When the reaction O-H* + Hf(MeCp)2Me(OMe) → O-Hf(MeCp)2(OMe)* + CH4 (Hf(MeCp)2Me(OMe) = methoxo(methyl)bis(methylcyclopentadienyl)hafnium) at a full inhibitor layer of aniline (bound by aniline + OH* → C6H6N* + H2O; 4.2 per nm²), less one molecule per cell, on amorphous HfO2 with 6.7 OH per 100 Å² of surface (1.19 nm² supercell, gas pressure 10 Pa) is calculated with transition-state theory on rev-vdW-DF2//r²SCAN+rVV10 (remark: not checked against measurements; a surface atom is drawn up, over an unknown barrier; an unconfirmed saddle; one patch of a glass that a learned potential made; with estimated vibrations), the log10(net TOF / s⁻¹) at 150 °C, without competing reactions is -24.2, the log10(net TOF / s⁻¹) at 250 °C, without competing reactions is -20.5 and the log10(net TOF / s⁻¹) at 350 °C, without competing reactions is -18.0.

When the reaction O-H* + Ru(EtCp)2 → O-Ru(EtCp)* + EtCpH (Ru(EtCp)2 = bis(ethylcyclopentadienyl)ruthenium) at a full inhibitor layer of acetic acid (bound by AcOH + OH* → C2H3O2* + H2O; 3.4 per nm²), less one molecule per cell, on amorphous SiO2 with 4.1 OH per 100 Å² of surface (1.45 nm² supercell, gas pressure 10 Pa) is calculated with transition-state theory on optB88-vdW//r²SCAN+rVV10 (remark: not checked against measurements; one patch of a glass that a learned potential made; the slab has a lower form; with estimated vibrations), the log10(net TOF / s⁻¹) at 150 °C, without competing reactions is -15.0, the log10(net TOF / s⁻¹) at 250 °C, without competing reactions is -12.1 and the log10(net TOF / s⁻¹) at 350 °C, without competing reactions is -10.5.

We ran transition-state theory on r²SCAN+rVV10 on the reaction Ta(NMe2)5 → Ta(NMe2)4* + NMe2* (Ta(NMe2)5 = pentakis(dimethylamido)tantalum) at a full inhibitor layer of acetylacetone (enol) (bound by Hacac → C5H7O2* + ½ H2; 2.7 per nm²) on bare Cu(111) (1.48 nm² cell, gas at 10 Pa) (remark: not checked against measurements; a product has no bond to the surface, and might desorb; an unconfirmed saddle; the inhibitors move aside, over an unknown barrier; the product can fall back, so it assumes a further step that takes 1 s; with estimated vibrations) and found that its log10(net TOF / s⁻¹) at 150 °C, without competing reactions is -26.4, its log10(net TOF / s⁻¹) at 250 °C, without competing reactions is -24.2 and its log10(net TOF / s⁻¹) at 350 °C, without competing reactions is -22.7.

When the reaction Mo(CO)6 → Mo(CO)5* + CO at a full inhibitor layer of acetic acid (bound by AcOH + NH2* → C2H3O2* + NH3; 4.3 per nm²) on amorphous Si3N4 with 4.3×10¹⁴ cm⁻² NH2 and 4.3×10¹⁴ cm⁻² NH (1.16 nm² supercell, gas pressure 10 Pa) is calculated with transition-state theory on HSE06-D3(BJ)//r²SCAN+rVV10 (remark: not checked against measurements; its edge-sharing tetrahedra may be unusually reactive; one patch of a glass that a learned potential made; the slab has a lower form; with estimated vibrations), the log10(net TOF / s⁻¹) at 150 °C, without competing reactions is -16.9, the log10(net TOF / s⁻¹) at 250 °C, without competing reactions is -13.8 and the log10(net TOF / s⁻¹) at 350 °C, without competing reactions is -11.6.

We ran transition-state theory on optB88-vdW//r²SCAN+rVV10 on the reaction [C2H5O]* + HfCl4 → Cl* + [C2H5O]HfCl3 at a full inhibitor layer of ethanol (bound by EtOH → C2H5O* + ½ H2; 6.7 per nm²) on W (110), bare (1.48 nm² supercell, gas pressure 10 Pa) (remark: not checked against measurements; a higher saddle may lie on the way; a lower path may exist; an unconfirmed saddle; the separated products may be too high; with estimated vibrations) and found that its log10(net TOF / s⁻¹) at 150 °C, without competing reactions is -17.6, its log10(net TOF / s⁻¹) at 250 °C, without competing reactions is -14.4 and its log10(net TOF / s⁻¹) at 350 °C, without competing reactions is -12.2.

We ran transition-state theory on optB88-vdW//r²SCAN+rVV10 on the reaction O-H* + MoO2Br2 → O-MoO2Br* + HBr at a full inhibitor layer of (dimethylamino)trimethylsilane (bound by SiMe3(NMe2) + H* → SiC3H9* + C2H7N; 2.7 per nm²), less one molecule per cell, on amorphous Al2O3 with 7.2 OH per 100 Å² of surface (1.11 nm² supercell, gas pressure 10 Pa) (remark: not checked against measurements; one patch of a glass that a learned potential made; the slab has a lower form; with estimated vibrations) and found that its log10(net TOF / s⁻¹) at 250 °C, without competing reactions is 4.1, its log10(net TOF / s⁻¹) at 400 °C, without competing reactions is 4.1 and its log10(net TOF / s⁻¹) at 550 °C, without competing reactions is 4.0.

We ran transition-state theory on rev-vdW-DF2//r²SCAN+rVV10 on the reaction MoOCl4 → MoOCl3* + Cl* at a full inhibitor layer of (dimethylamino)trimethylsilane (bound by SiMe3(NMe2) → SiC5H14N* + ½ H2; 2.0 per nm²) on bare Mo(110) (1.54 nm² cell, gas at 10 Pa) (remark: not checked against measurements; an upper limit; the inhibitors move aside, over an unknown barrier; with estimated vibrations) and found that its log10(net TOF / s⁻¹) at 250 °C, without competing reactions is 4.2, its log10(net TOF / s⁻¹) at 400 °C, without competing reactions is 4.1 and its log10(net TOF / s⁻¹) at 550 °C, without competing reactions is 4.1.

When the reaction RuCp2 → C10H9Ru* + H* (by C-H scission, on the surface's metal atoms; RuCp2 = bis(cyclopentadienyl)ruthenium) on Ru(0001) surface covered by a quarter monolayer of oxygen on hcp sites in a (2×2) pattern (1.01 nm² supercell, gas pressure 10 Pa) is calculated with transition-state theory on r²SCAN+rVV10 (remark: this method missed its lab check on sticking probabilities; assumes that the H is carried off), the log10(net TOF / s⁻¹) at 150 °C, without competing reactions is 4.2, the log10(net TOF / s⁻¹) at 250 °C, without competing reactions is 4.2, the log10(net TOF / s⁻¹) at 350 °C, without competing reactions is 4.1 and the log10(net TOF / s⁻¹) at 450 °C, without competing reactions is 4.1.

When the reaction Ru(tmm)(CO)3 → Ru(tmm)(CO)2* + CO (Ru(tmm)(CO)3 = tricarbonyl(trimethylenemethane)ruthenium) at a full inhibitor layer of acetic acid (bound by AcOH + OH* → C2H3O2* + H2O; 4.1 per nm²) on amorphous MoO3 with an OH density of 4.1 nm⁻², as a model of native Mo oxide (1.46 nm² supercell, gas pressure 10 Pa) is calculated with transition-state theory on HSE06-D3(BJ)//r²SCAN+rVV10 (remark: not checked against measurements; a structure isn't fully relaxed; from a constrained structure, not a true saddle; one patch of a glass that a learned potential made; the reference layer relaxed to a lower form; with estimated vibrations), the log10(net TOF / s⁻¹) at 150 °C, without competing reactions is -14.1, the log10(net TOF / s⁻¹) at 250 °C, without competing reactions is -11.4 and the log10(net TOF / s⁻¹) at 350 °C, without competing reactions is -9.6.

We ran transition-state theory on rev-vdW-DF2//r²SCAN+rVV10 on the reaction [C6H6N]* + Ru(C6H6)(chd) → [C6H6N]Ru(C6H6)* + chd (Ru(C6H6)(chd) = (benzene)(1,3-cyclohexadiene)ruthenium) at a full inhibitor layer of aniline (bound by aniline → C6H6N* + ½ H2; 4.5 per nm²) on bare TiN(100) (1.78 nm² cell, gas at 10 Pa) (remark: not checked against measurements; from a constrained structure, not a true saddle; the final products' energy is unknown; with estimated vibrations) and found that its log10(net TOF / s⁻¹) at 150 °C, without competing reactions is -62.4, its log10(net TOF / s⁻¹) at 250 °C, without competing reactions is -50.7 and its log10(net TOF / s⁻¹) at 350 °C, without competing reactions is -42.7.

We ran transition-state theory on optB88-vdW//r²SCAN+rVV10 on the reaction Si-H* + MoO2Cl2 → Si-(MoO2Cl2·H)* on hydrogen-terminated silicon (110) surface with one H atom on each topmost Si (1.25 nm² supercell, gas pressure 10 Pa) (remark: r2SCAN+rVV10 missed its lab check on sticking probabilities; the product can fall back, so it assumes a further step that takes 1 s; with estimated vibrations) and found that its log10(net TOF / s⁻¹) at 150 °C, without competing reactions is -7.0, its log10(net TOF / s⁻¹) at 250 °C, without competing reactions is -8.2, its log10(net TOF / s⁻¹) at 350 °C, without competing reactions is -9.1 and its log10(net TOF / s⁻¹) at 450 °C, without competing reactions is -9.7.